Simulation summary

- a-Al2O3/a-InGaZnO4 interface with a nearby oxygen vacancy, 0.4 Å into the amorphous Al2O3 from interface 2, at a site bonded to 2 Al + 2 In, Fermi level at the VBM of amorphous InGaZnO4, against O2 molecules: HSE06 (remark: one site in one model; not checked against measurements) formation energy (charge +1) 2.40 eV, formation energy (charge 0) 4.89 eV
- BN [F-43m, no. 216], Mg_B at the (111) intrinsic stacking fault, charge -1: r2SCAN Bader charge of Mg (on the site nearest the fault plane) 1.68 e, distance from Mg to its nearest atom (on the site nearest the fault plane) 1.831 Å, Bader charge of Mg (far from the fault) 1.67 e, distance from Mg to its nearest atom (far from the fault) 1.82 Å
- reaction RuO4* → RuO3* + O* on Al-terminated RuAl(100) precovered with 2.8 CH3CH(CH2)CH3 per nm², 1.07 nm² cell: rev-vdW-DF2 (remark: this method missed its lab check on clean surfaces' barriers; the barrier may be too high, as the path starts above the reactants' lowest state; no saddle, and the path may rise further) energy of the proposed path's top relative to the gas-phase reactant -6.71 eV
- gas-phase reaction HN(CH3)2 + Si(OCH3)(OSiH3)3 → Si(OH)(OSiH3)3 + N(CH3)3, second reactant: a molecular model of a methoxy group; surface modeled: silica: ωB97M-V//ωB97X-D3(BJ) (remark: not checked against measurements) activation enthalpy at 298 K (from separated reactants, singlet path) 251.1 kJ/mol
- otherwise Cl-saturated Ge(001)(2×1), reaction Si3H8(g) → Si2H5* + SiH3* (dissociative adsorption) at the two atoms of one dimer (bare Ge and bare Ge), 2.56 nm² cell: transition-state theory on HSE06-D3(BJ)//r2SCAN+rVV10 with a ωB97M-V cluster correction (remark: r2SCAN+rVV10 missed its lab check on barriers; one fragment hasn't reached its own site) log10 of the rate of crossing the barrier in s⁻¹ (from the gas at 1 Torr, per free site, 300 °C) 4.7, log10 of the rate of crossing the barrier in s⁻¹ (from the gas at 1 Torr, per free site, 400 °C) 3.9, log10 of the rate of crossing the barrier in s⁻¹ (from the gas at 1 Torr, per free site, 500 °C) 3.3, log10 of the rate constant of crossing the barrier in s⁻¹ (from the adsorbed state, 300 °C) 8.8, log10 of the rate constant of crossing the barrier in s⁻¹ (from the adsorbed state, 400 °C) 9.2, log10 of the rate constant of crossing the barrier in s⁻¹ (from the adsorbed state, 500 °C) 9.5
- gaseous GeH(NH2), name: amidohydridogermanium: ωB97M-V//ωB97X-D3(BJ) change in the cation's energy on relaxing from the neutral's geometry -0.36 eV
- Ru [P63/mmc, no. 194], V solute–vacancy exchange jump into a neighboring Ru site, 2.64 Å jump with fractional vector 0.33, 0.67, 0.5: LAK + a wind-force scattering model (remark: the same calculation in r2SCAN missed its lab check; its sign is often wrong in transition metals) electron-wind coefficient K, the wind's effective charge times the resistivity (negative if pushed along the electron flow) (current along the jump) 133 μΩ cm
- the gas-phase dissociative electron attachment e⁻ + TaF4(OtBu) → TaF3(OtBu)⁻ + F: r2SCAN-D4//ωB97X-D3(BJ) (remark: not checked against measurements) thermochemical threshold energy at 0 K 4.96 eV
- HN(CH3)2 adsorbed on Si-terminated ZrSi2(021) (axes c < a < b): r2SCAN+rVV10//rev-vdW-DF2 (remark: the same calculation in rev-vdW-DF2 missed its lab check) adsorption energy (negative if bound) -1.20 eV, formation energy (against CH4(g), NH3(g) and H2(g)) 0.91 eV
- glassy InGaZnO4, In atom (bonded to 6 O; 2.56 Å from the defect) at interstitial H (charge +1; as a hydroxyl; nearest metals Zn at 2.5 Å, In at 2.6 Å, Ga at 3.0 Å, In at 3.0 Å and In at 3.2 Å): HSE06 on r2SCAN geometries (remark: such values missed their lab check, which had only other elements; a learned potential made the glass; includes a lasting rearrangement of the glass) quadrupole coupling C_Q of ¹¹⁵In 142 MHz
- NiAl [Pm-3m, no. 221], surface step running in the [010] direction on the (100) facet with aluminum termination, unreconstructed, one layer high, from the vicinal (301) surface with terraces 8.6 Å wide, lowest-energy edge termination in PBEsol at midway chemical potentials, whose least coordinated atom is Al with 8 neighbours, with 0.5 fewer Al atoms per period than the crystal and its terraces would have: LDA on rescaled PBEsol geometries (remark: such dipoles came out smaller than the few measured ones) step dipole moment per period (positive if it lowers the work function) -0.165 D
- the gas-phase ion-pair formation e⁻ + Zn(NEtMe) → Zn⁺ + NEtMe⁻ + e⁻: CCSD(T)//ωB97X-D3(BJ) (remark: not checked against measurements) thermochemical threshold energy at 0 K 9.33 eV
- H2O on W(110): r2SCAN+rVV10//rev-vdW-DF2 (remark: the same calculation in rev-vdW-DF2 missed its lab check on binding energies) harmonic free energy of adsorption at 10 Pa (200 °C) 0.23 eV, harmonic free energy of adsorption at 10 Pa (300 °C) 0.44 eV, harmonic free energy of adsorption at 10 Pa (400 °C) 0.66 eV
- process NbO2(g) + e⁻ → NbO(g) + O⁺(g) + 2e⁻: ωB97M-V//ωB97X-D3(BJ) (remark: not checked against measurements) thermochemical threshold energy at 0 K 20.16 eV
- O_i defect in amorphous In-Zn oxide, cation ratio In:Zn = 1:1, at a site where it rests at charge 0 as a peroxide ion, with O bonded to Zn at 2.04 Å, In at 2.21 Å, Zn at 2.27 Å, and O bonded to Zn at 2.07 Å, In at 2.17 Å, Zn at 2.28 Å: DD-PBE0 (remark: a learned potential made the glass; not checked against measurements, and a related check on crystals missed; a single hole may be bound too weakly; one site in one model) transition level below conduction band (0/-1) 0.58 eV, transition level below conduction band (-1/-2) 0.96 eV, transition level above valence band (0/-1) 2.03 eV, transition level above valence band (-1/-2) 1.65 eV
- GaN, point defect Ti_i, charge +2, spin 1, about C3v symmetry, nucleus: Ga with 4 N at 1.94 to 1.98 Å, 3.79 Å from the atom with the most spin, mean of 3 alike: PBEsol on HSE06 geometries (remark: the isotropic part lacks core polarization) isotropic ⁶⁹Ga hyperfine coupling a 15.6 MHz, axial ⁶⁹Ga hyperfine coupling b (A∥ = a + 2b) 0.41 MHz